DFT results

a free-standing (011) film of 8 cation layers cut from polar orthorhombic (Pca21) HfO2, polar axis c, bare by one-shot HSE06 on r²SCAN+rVV10 orbitals and geometries (remark: not checked against measurements) => parent bulk phase energy with the monoclinic (P21/c) bulk set to zero 71.9 meV per cation
(101)-oriented alpha-cristobalite SiO2 with 4.9 Q3 Si-OH surface sites per nm², band of the Mo-C stretch of CH3 bonded to Mo (one mode per cell) at the reacting site after the step O-MoCl4* + AlMe3 → O-MoMeCl3* + AlMe2Cl (earlier: MoCl5 binds at O-H and loses Cl as HCl), 1.6 nm² per periodic cell by rev-vdW-DF2 (remark: such values missed their lab check in r2SCAN+rVV10; the product may have lower forms) => harmonic wavenumber 501 cm-1